harmonic transition-state theory on RPBE//rev-vdW-DF2 predicts that dissociation of adsorbed H2 into 2 adsorbed H on Ru(10-15) precovered with 2.4 ethylbenzene per nm² (1.69 nm² cell, PhEt: ethylbenzene) (remark: getting through the layer probably has a higher barrier; no saddle, as the path falls straight to the products) has a log10 of the backward rate constant in s⁻¹ (300 °C, per site at unit coverages) of 3.1 and a log10 of the reaction probability per collision from the gas (300 °C, if the layer doesn't block it) of -0.3.

PBEsol on HSE06 geometries gives the (Ti_{Hf} + Zr_{Hf}) complex in monoclinic HfO2 (charge +1, spin 1/2, about C1 symmetry, nucleus: O with 1 Zr at 2.03 Å and 2 Hf at 2.07 to 2.15 Å, 2.75 Å from the atom with the most spin) an isotropic ¹⁷O hyperfine coupling a of -4.69 MHz, an axial ¹⁷O hyperfine coupling b (A∥ = a + 2b) of -9.10 MHz, a quadrupole coupling eQVzz/h of ¹⁷O of 1.02 MHz and a net spin on the atom (in its Voronoi cell) of 0.058 electrons.

HISS gives substitutional B on the Si site with added H near the HfO2/Si(001) interface (8.6 Å into the Si from interface 1, the upper (001) face of Si against HfO2) (remark: one site in one model; shallow levels aren't counted) a stable charge across the gap of Si of 0.00 e.

HSE06-D3(BJ)//r2SCAN+rVV10 gives the reaction AsH3(g) → AsH2* + H* (dissociative adsorption; AsH2 goes to the Ga atom and H to the N atom) at two top atoms that face each other across a trough (bare Ga and bare N) on clean (10-10)-oriented GaN surface (1.32 nm² cell) (remark: not checked against measurements) an adsorption energy before reaction (negative if bound) of -1.01 eV and a reaction energy (from the separated reactants to the product) of -2.21 eV.

rev-vdW-DF2//r2SCAN+rVV10 gives the reaction Al(CH3)2* → AlCH3* + CH3* (decomposition of an adsorbed fragment; the group's CH3 moves to a surface Ge atom that is three or more bonds from its site, and its Al atom bonds to a surface Ge atom that is bonded to its site) at neighbouring atoms of two dimers in one row (Ge-Al(CH3)2 and Ge-CH3) on Ge(001) 2×1 surface without co-adsorbates (2.56 nm² cell) (remark: r2SCAN+rVV10 missed its lab check on barriers; a higher saddle may lie on the way; may be too high, as neighbouring dimers tilt alike at a saddle; the surface rearranged as it relaxed) an activation barrier (from an intermediate) of 0.62 eV and a reverse barrier (from an intermediate) of 0.68 eV.

BEEF-vdW on rev-vdW-DF2 geometries gives an ordered monolayer of the thiol C11H24OS (R-SH → RS* + ½ H2, R = 11-hydroxyundecyl) on adsorbate-free Ir(111) surface (remark: not checked against measurements; a thicker slab probably binds a little more strongly; a small difference, which magnifies errors) a reaction energy per added molecule (on going from 3.93 to 4.49 per nm², negative if favourable) of -1.8 eV and a reaction energy per added molecule (on going from 4.49 to 5.24 per nm², negative if favourable) of -0.2 eV.

r²SCAN gives an O atom (bonded to 2 In and 2 Zn; 2.77 Å from the defect) at interstitial H (charge -1; as H on metal; nearest metals Zn at 1.6 Å, Zn at 1.7 Å, Zn at 2.8 Å, Zn at 2.8 Å and Ga at 3.0 Å) in amorphous In-Ga-Zn oxide (In:Ga:Zn = 2:1:3) (remark: such values missed their lab check; a learned potential made the glass; usually not the lowest form at this charge) a quadrupole coupling C_Q of ¹⁷O of -2.88 MHz and a field-gradient asymmetry η of 0.08.

r2SCAN+rVV10 gives the etch step F2(g) → F (on a further Ge and a further Si) + F (on the site's neighbour Si), with the surface's Ge-Si parted (the first reaction of F2 near the Ge-Si back bond of (*Ge)(*Si)(*SiF)GeF) on Si0.5Ge0.5(100)-(2×1), with one F on each dimer atom (at a site with one Ge that starts bonded to F at 1.75, Si at 2.40, Si at 2.47 and Ge at 2.44 Å, 1.22 nm² cell) (remark: this method missed its lab check on barriers; another bond may react more easily; one random arrangement of the alloy; the saddle may be that of another motion) an activation barrier (from the adsorbed state) of 0.07 eV, a transition-state energy (relative to the separated reactants) of -0.16 eV, a reverse barrier of 6.55 eV and an overall barrier (largest rise from any state to a later one) of 0.07 eV.

r²SCAN predicts that Sc incorporated in place of Hf in a stack of (010)-oriented monoclinic HfO2 between (110)-oriented molybdenum electrodes with 5.6 additional O per nm² (3.2 Å from the electrode's outer plane at interface 1, in the monoclinic HfO2, at a site bonded to 7 O, 9.4×10¹³ per cm²) (remark: one site in one model; not checked against measurements) has a formation energy at the electrode's Fermi level (against hcp Sc and hcp Hf) of -0.17 eV.

r2SCAN+rVV10 with HSE06 band edges gives the point defect O_{i} in monoclinic BiSbTe3 (P2/m) (an ordered alloy, in the growth that favours it most, with chemical potentials relative to the elements of -2.2 eV for O) (remark: an unsure finite-size correction; a lower state may be missing; not checked against measurements) a formation energy with Fermi level at valence band top (charge 0) of 1.48 eV, a formation energy with Fermi level at valence band top (charge -2) of 2.01 eV and a formation energy with Fermi level in mid gap of 1.40 eV.

DD-PBE0 on HSE06 geometries predicts that a vacancy of O next to a vacancy of Si in ZrSiO4 (I41/amd) (charge -1, spin 1/2, about C1 symmetry, nucleus: O with 2 Zr at 2.07 to 2.15 Å and 1 O at 2.23 Å, with the most spin) (remark: this charge is never the stable one) has an isotropic ¹⁷O hyperfine coupling a of -58.9 MHz, an axial ¹⁷O hyperfine coupling b (A∥ = a + 2b) of -130 MHz, a quadrupole coupling eQVzz/h of ¹⁷O of -14.9 MHz and a net spin on the atom (in its Voronoi cell) of 0.878 electrons.

r2SCAN+rVV10 gives wz-AlN:Zn,Zr with 16.7% Zn and 16.7% Zr as percentages of all cation sites ((0001) film at -1% biaxial strain, one quasi-random Al32Zn8Zr8N48 cell, uniform polarization reversal through the layered hexagonal structure) a mean travel of the anions relative to the cations of 1.191 Å and an effective charge of an anion over its travel of -2.94 e.

ωB97X-D3(BJ) gives the gas-phase protolysis Ti(N(CH3)2)2Cl2 + HCl → Ti(N(CH3)2)Cl3 + HN(CH3)2 an activation entropy at 298 K and 1 bar (from separated reactants, singlet path) of -146.1 J/(mol K) and a zero-point contribution to the activation enthalpy (from separated reactants, singlet path) of 1.9 kJ/mol.

r2SCAN on HSE06 geometries gives the (Sc_{Al} + H_{i}) complex in wurtzite AlN (P63mc) (charge 0, spin 1/2, about Cs symmetry, nucleus: N with 3 Al at 1.86 to 1.87 Å and 1 Sc at 2.05 Å, 2.44 Å from the atom with the most spin, mean of 2 alike) (remark: this charge is never the stable one; in a test radical the isotropic part was over 25% off the all-electron value) an isotropic ¹⁴N hyperfine coupling a of 4.95 MHz and an axial ¹⁴N hyperfine coupling b (A∥ = a + 2b) of 2.33 MHz.

HISS gives the (Mg_{Al} + H_{i}) complex in α-Al2O3 (net spin 1 μB at charge -1 and 0 μB at charge -2, in a metastable form at charge -1) (remark: one charge is never the lowest (negative U); the pair isn't bound at some charges; such values missed their lab check) a relaxation energy (charge -1, from the geometry of charge -2) of 2.78 eV, a Huang Rhys factor (charge -1, from the geometry of charge -2) of 48, an effective phonon energy (charge -1, along the -1/-2 configuration coordinate) of 54 meV, a relaxation energy (charge -2, from the geometry of charge -1) of 2.68 eV, a Huang Rhys factor (charge -2, from the geometry of charge -1) of 46 and an effective phonon energy (charge -2, along the -1/-2 configuration coordinate) of 54 meV.

r2SCAN+rVV10//rev-vdW-DF2 predicts that the HfSi(210) surface reaction SiFI3* → SiI3* + F* (Si-terminated slab, cell edges b < c < a) (remark: the same calculation in rev-vdW-DF2 missed its lab check; it probably has a faster way to split) has an energy of the transition state relative to the gas-phase reactant of -1.15 eV.

ωB97M-V/SMD//B3LYP-D4 predicts that the aqueous cleavage of the In-O bond of In(OH)2(H2O)-OGa(OH)2(H2O) (a cluster model of an oxide of In, Ga, Zn or Sn, such as IGZO or ITO) by H2O2 (keeping its O-O bond) (3 further explicit waters, etchant at 1 mol/L, a path on which the metal first binds the new group) (remark: this method missed its lab check; the change with temperature is unreliable; the metal has fewer neighbors than in many solids, so may react far more easily than its film; the metal may hold too few waters; ωB97M-V's barriers on metals are below measured ones; forms with a further bridge, which can be much lower, were left out) has a Gibbs energy barrier at 80 °C (largest rise from the reactants or any minimum reached first) of 38.8 kJ/mol and a log10 of the Eyring rate per bond in s⁻¹ (80 °C, 1 mol/L of etchant) of 7.1.

RPBE predicts that tetragonal TaAl3 (I4/mmm) (D022 structure, under a constant hydrostatic pressure of 8 GPa, in shear on (001) along [010], other stresses relaxed, stress and strain counted from the hydrostatic state) has a true shear stress (at 21% shear strain) of 18.5 GPa.

r2SCAN+rVV10 predicts that rock salt Zn0.67Mg0.33O with S on 4.17% of the anion sites (stress-free, one quasi-random Zn32Mg16O46S2 cell) (remark: the same calculation in HSE06 missed its lab check) has a calculated band gap (counting any defect levels) of 2.2 eV.

r²SCAN gives the (N_{P} + Si_{In}) complex in zinc-blende InP (charge +1, C3v symmetry, local vibrational mode: the 2nd highest of 6, 2-fold degenerate) a share of the mode's kinetic energy (on the defect's Si) of 0.45, a share of the mode's kinetic energy (on the defect's N) of 0.40, a share of the mode's kinetic energy (on a P 2.37 Å from the defect's Si, the highest in share of 3 such) of 0.04, a share of the mode's kinetic energy (on a P 2.37 Å from the defect's Si, the 2nd highest in share of 3 such) of 0.04 and a share of the mode's kinetic energy (on a P 2.37 Å from the defect's Si, the 3rd highest in share of 3 such) of 0.03.

PBEsol gives diffusion of the Ga_{Y}-Va_{Y} complex in cubic Y2O3 (Ia-3) (path: the lowest for long-range travel, charge -3) (remark: not checked against measurements) a migration barrier of 2.20 eV.

r2SCAN on HSE06 geometries predicts that the (Ga_{Ge} + Si_{Ge}) complex in rutile GeO2 (charge 0, spin 1/2, about Cs symmetry, nucleus: Ge with 6 O at 1.83 to 2.05 Å, 2.05 Å from the atom with the most spin) (remark: the isotropic part lacks core polarization) has an isotropic ⁷³Ge hyperfine coupling a of 4.88 MHz and an axial ⁷³Ge hyperfine coupling b (A∥ = a + 2b) of 0.17 MHz.

rev-vdW-DF2 predicts that the reaction SiHBr2* → SiBr2* + H* on W(110) (remark: a reactant or product has no intact minimum; further bonds break past the saddle) has a Si-H distance in the transition state (breaking bond) of 2.15 Å, a magnitude of the transition state's imaginary frequency (rigid slab) of 626 cm-1, a net Bader charge on the adsorbate in the transition state of -0.65 e and a zero-point correction to the forward barrier of -0.07 eV.

r2SCAN on HSE06 geometries predicts that the (Ga_{Zr} + Si_{Zr}) complex in monoclinic ZrO2 (P21/c) (charge 0, spin 1/2, about C1 symmetry, nucleus: Ga with 6 O at 1.92 to 2.10 Å, part of the defect, 4.93 Å from the atom with the most spin) (remark: a lower, rearranged state exists) has a quadrupole coupling eQVzz/h of ⁶⁹Ga of 20.1 MHz and a net spin on the atom (in its Voronoi cell) of 0.000 electrons.